Computed values

crystal & symmetry & case & functional & remark & electron effective mass [m_e] & measured \\
\hline
Pb$_3$BiSb$_5$Te$_{12}$ & - & free-standing 2D crystal & DFT (PBE) & - & 0.10 & - \\
InGaSe$_2$ & P6$_3$mc & - & PBE+D3(BJ) & - & 0.08 & - \\
Hf2ZrS4Se2 & C2/m & - & PBE+D3(BJ) & doubtful & 0.53 & - \\
AlGaB$_2$As$_4$ & P-42m & - & DFT (PBEsol) & - & 0.37 & - \\
antimony sulfide & R-3m & free-standing 2D crystal, 2 layers thick & PBE+D3 & - & 0.16 & - \\
CdSnO3 & C2/m & - & DFT (PBE) & - & 0.20 & - \\
ScInO$_3$ & R3c & - & vdW-DF-cx & - & 0.40 & - \\
Ga4Al4Si3GeO20 & P1 & - & r2SCAN meta-GGA & - & 0.42 & - \\
bismuth telluride & R-3m & - & r2SCAN+rVV10 & - & 0.12 & electron mass = 0.58 m_e (tetradymite, density-of-states) \\
W$_2$S$_3$Te & Pmc2$_1$ & free-standing 2D crystal, 2 layers thick & r2SCAN+D3(BJ) & - & 0.44 & - \\
r-boron nitride & R3m & free-standing 2D crystal, 4 layers thick & vdW-DF2 & - & 0.52 & - \\
ZrSnSSe$_3$ & Cm & free-standing 2D crystal, number of layers: 1 & DFT-LDA & - & 0.55 & - \\
orthorhombic molybdenum(VI) oxide & - & free-standing 2D crystal, 2 layers thick & vdW-DF-cx & - & 0.59 & - \\
Ge$_2$SeTe & P2$_1$/m & free-standing 2D crystal, number of layers: 1 & vdW-DF-cx & doubtful & 0.36 & - \\
gold(I) bromide & P4$_2$/ncm & free-standing 2D crystal, 3 layers thick & r2SCAN+D3(BJ) & doubtful & 0.70 & - \\
Zn$_3$Cd$_2$HgS$_6$ & P1 & - & GLLB-SC & - & 0.17 & - \\
Ge$_2$SnN$_4$ & Pm & - & DFT (PBEsol) & - & 0.19 & - \\
rocksalt strontium oxide & - & - & PW91 & - & 0.53 & electron mass = 0.77 m_e (polaron, Hall mobility) \\
calcium molybdate & I4$_1$/amd & - & DFT (PBE) & - & 1.23 & - \\
BiSbSe$_2$Te & R3m & - & r2SCAN+D3(BJ) & - & 0.15 & - \\
CuAg3Br4 & P-43m & - & r2SCAN+D4 & - & 0.21 & - \\
MoSeTe & P-3m1 & free-standing 2D crystal, number of layers: 1 & DFT-LDA & - & 0.59 & - \\
B$_4$N$_3$P & Cm & - & r2SCAN meta-GGA & - & 0.36 & - \\
VCoNiSi$_3$ & R3m & - & PW91 & doubtful & 3.00 & - \\